Crystal; Space group; Case; Method; Theoretical E_gap [eV]; expt.
rhombohedral ordered Cd0.5Mg0.5O; R-3m; (10-10) surface plane, slab thickness = 4.5 Å; HSE03; 0.2; -
trigonal Na2SeO3; P321; -; HSE06@PBE; 5.4; -
mixed-valence perovskite CsAuBr3; -; (100) surface plane, slab thickness = 15.9 Å; HSE06@PBE; 1.7; bulk CsAuBr3 (distorted perovskite, I4/mmm): optical gap = 1.6 eV (optical reflectivity)
beta-NaS; P63/mmc; (11-20) surface, 9.0 Å film; HSE06@PBE; 2.4; -